According to r²SCAN, orthorhombic Zn₅OS₄ in Cmc2₁ has a volume of 18.1 Å³/atom.

According to G0W0 with the Bethe-Salpeter equation (from r²SCAN), orthorhombic Zn₂SiO₄ in Pbca has a calculated optical gap by G0W0 and the Bethe-Salpeter equation of 5.13 eV, an energy of the lowest direct exciton by G0W0 and the Bethe-Salpeter equation of 5.14 eV and a calculated binding energy of the exciton that the optical gap counts of 0.52 eV. In experiments on Zn2SiO4 (willemite, R-3), the band gap is 5.4 eV.